DFT results

[transition-state theory on r2SCAN+rVV10] porous organosilicate glass (SiCOH) with two methyl groups to three Si (modelled as Si27C18O45H54), reaction Si-CH3 + H2O → Si-OH + CH4 of one molecule with one Si-CH3 bond, at one 1.83 Å bond picked for a low transition state, with the attacked Si bonded to 3 O and 1 C, and the leaving C to 3 H and 1 Si at angles of 110°, 110° and 112° to the bond (remark: not checked against measurements; the glass is a bond-switching model; no tunnelling or back reaction): log10 of the prefactor in s⁻¹ (including the zero-point term, 900 °C) = 11.0
[transition-state theory on r2SCAN+rVV10] hydrogenated amorphous silicon carbon nitride (SiCN:H) with 39 at.% H (model composition Si36N22C28H54), reaction Si-H + HBr → Si-Br + H2 of one molecule with one Si-H bond, attack at Si bearing 1 H, 1 N and 2 C, leaving H attached to 1 Si, at one 1.5 Å bond selected for a low-energy TS (remark: not checked against measurements; the glass is a bond-switching model; the highest of 2 saddles; no tunnelling or back reaction): log10 of the prefactor in s⁻¹ (including the zero-point term, 25 °C) = 13.4, log10 of the rate constant in s⁻¹ (once the molecule is beside the bond, 400 °C) = 8.3, log10 of the rate per bond in s⁻¹ (in equilibrium with the gas at 1 bar, 400 °C) = 3.7, log10 of the prefactor in s⁻¹ (including the zero-point term, 400 °C) = 13.5, log10 of the rate constant in s⁻¹ (once the molecule is beside the bond, 900 °C) = 10.6, log10 of the rate per bond in s⁻¹ (in equilibrium with the gas at 1 bar, 900 °C) = 5.1
[transition-state theory on r2SCAN+rVV10] organosilicate glass (SiCOH) with CH2 as a quarter of its bridges (modelled as Si32C16O48H32), reaction Si-O + H2O → Si-OH + H-O of one molecule with one Si-O bond, at one 1.63 Å bond picked for a low transition state, with the attacked Si bonded to 3 O and 1 C, and the leaving O to 2 Si at an angle of 138° to the bond (remark: not checked against measurements; the glass is a bond-switching model; the highest of 2 saddles; rough, as the saddle's unstable mode wasn't resolved; no tunnelling or back reaction): log10 of the prefactor in s⁻¹ (including the zero-point term, 900 °C) = 11.0
[transition-state theory on r2SCAN+rVV10] hydrogenated amorphous silicon carbide (SiC:H) with 42% H (modelled as Si40C44H60), reaction Si-CH3 + H2O → Si-OH + CH4 of one molecule with one Si-CH3 bond, at one 1.89 Å bond picked for a low product, with the attacked Si bonded to 3 C and 1 Si, and the leaving C to 3 H and 1 Si at angles of 107°, 107° and 119° to the bond (remark: not checked against measurements; the glass is a bond-switching model; no tunnelling or back reaction): log10 of the prefactor in s⁻¹ (including the zero-point term, 25 °C) = 15.5, log10 of the rate constant in s⁻¹ (once the molecule is beside the bond, 400 °C) = 3.6, log10 of the rate per bond in s⁻¹ (in equilibrium with the gas at 1 bar, 400 °C) = -8.2, log10 of the prefactor in s⁻¹ (including the zero-point term, 400 °C) = 14.2, log10 of the rate constant in s⁻¹ (once the molecule is beside the bond, 900 °C) = 7.8, log10 of the rate per bond in s⁻¹ (in equilibrium with the gas at 1 bar, 900 °C) = -2.2
[transition-state theory on r2SCAN+rVV10] Si28B6P4O75 model of BPSG with three B and two P for every 14 Si, reaction Si-O + H2 → Si-H + H-O of one molecule with one Si-O bond, one scissile bond of 1.61 Å selected for a low-lying transition state, with 4 O around the target Si and 2 Si around the leaving O, whose other bond is at 149° to it (remark: not checked against measurements; the glass is a bond-switching model; other bonds change too; no tunnelling or back reaction): log10 of the prefactor in s⁻¹ (including the zero-point term, 900 °C) = 11.6
[transition-state theory on r2SCAN+rVV10] amorphous SiOₓ with x = 1.75 (modelled as Si40O70), reaction Si-O + HF → Si-F + H-O of one molecule with one Si-O bond, at one 1.65 Å bond picked for a low transition state, with the attacked Si bonded to 3 O and 1 Si, and the leaving O to 2 Si at an angle of 135° to the bond (remark: not checked against measurements; the glass is a bond-switching model; no tunnelling or back reaction): log10 of the prefactor in s⁻¹ (including the zero-point term, 900 °C) = 12.7
[transition-state theory on r2SCAN+rVV10] OSG network (SiCOH) of composition Si30C10O55H30 with a third as many CH3 groups as silicon atoms, reaction Si-O + NH3 → Si-NH2 + H-O of one molecule with one Si-O bond, one scissile bond of 1.62 Å selected for a low-lying transition state, with 4 O around the target Si and 2 Si around the leaving O, whose other bond is at 122° to it (remark: not checked against measurements; the glass is a bond-switching model; the starting state may be no true minimum; no tunnelling or back reaction): log10 of the prefactor in s⁻¹ (including the zero-point term, 25 °C) = 12.0, log10 of the rate constant in s⁻¹ (once the molecule is beside the bond, 400 °C) = 2.4, log10 of the prefactor in s⁻¹ (including the zero-point term, 400 °C) = 11.0, log10 of the rate constant in s⁻¹ (once the molecule is beside the bond, 900 °C) = 5.7, log10 of the prefactor in s⁻¹ (including the zero-point term, 900 °C) = 10.6
[transition-state theory on r2SCAN+rVV10] P2O5-SiO2 glass with an atomic ratio Si:P of 8:1 (model composition Si32P4O74), reaction Si-O + HBr → Si-Br + H-O of one molecule with one Si-O bond, at one Si–O–Si linkage of 137°, 1.63 Å breaking bond selected for a low-energy final state, target Si bonded to 4 O, leaving O to 2 Si (remark: not checked against measurements; the glass is a bond-switching model; rough, as the saddle's unstable mode wasn't resolved; no tunnelling or back reaction): log10 of the prefactor in s⁻¹ (including the zero-point term, 900 °C) = 10.4
[transition-state theory on r2SCAN+rVV10] Hf2Si2O5N2 glass, reaction Hf-N + H2O → Hf-OH + H-N of one molecule with one Hf-N bond, single typical bond, r = 2.12 Å, nearest neighbors 3 O + 2 N for the attacked Hf and 1 Si + 2 Hf for the leaving N, θ = 99° and 135° to the bond at that N (remark: not checked against measurements; a learned potential made the glass; the attacked bond doesn't fully break; no tunnelling or back reaction): log10 of the prefactor in s⁻¹ (including the zero-point term, 25 °C) = 15.0, log10 of the prefactor in s⁻¹ (including the zero-point term, 400 °C) = 14.1, log10 of the prefactor in s⁻¹ (including the zero-point term, 900 °C) = 13.9